Simulation summary

We ran RPBE ΔSCF on r2SCAN+rVV10 geometries on a Hf atom (in C9H24HfN3; bonded to 3 N, and to N of the surface) of the adsorbed product of the step Hf(NEtMe)4 → Hf(NEtMe)3* + NEtMe* on clean (100)-oriented TiN surface (adsorption density 0.86 nm⁻²) (remark: not checked against measurements; the product may have lower forms; less sure for a transition metal in a compound) and found that its core-level Hf 4f7/2 binding-energy shift (relative to Hf bonded to 4 N in gaseous Hf(NEtMe)4, after adding the adsorbate-free surface's work function) is -1.70 eV.
We ran r2SCAN+rVV10 on the reaction Mg(OiPr)* + Cl* + iPrOH(g) → Mg(OiPr)2* + HCl(g) at a top Mg atom (originally bonded to 5 Cl) on MgCl2(10-14) (1.56 nm² cell) (remark: not checked against measurements) and found that its reaction energy of the ligand's uptake is 0.35 eV.
When Y3ReB7 (Cmcm, No. 63) (r2SCAN-relaxed structure, a < c < b) is calculated with DFT-r2SCAN, the ballistic conductance per area (across the (001) plane) is 0.177 ×10¹⁵ S/m², the ballistic conductance per area (across the (100) plane) is 0.252 ×10¹⁵ S/m², the ballistic conductance per area (across the (010) plane) is 0.173 ×10¹⁵ S/m², the ballistic conductance per area (across the (110) plane) is 0.249 ×10¹⁵ S/m², the ballistic conductance per area (across the (101) plane) is 0.245 ×10¹⁵ S/m² and the ballistic conductance per area (across the (011) plane) is 0.175 ×10¹⁵ S/m².
We ran ωB97X-D3(BJ) on gaseous SiHCl2I⁺ (doublet, cation of: dichloroiodosilane) and found that its Si-H distance is 1.461 Å, its shortest Si-Cl distance (center to ligand) is 1.979 Å, its longest Si-Cl distance (center to ligand) is 2.001 Å, its Si-I distance is 2.553 Å, its Cl-Si-Cl angle is 116 degrees and its smallest Cl-Si-H angle is 115 degrees.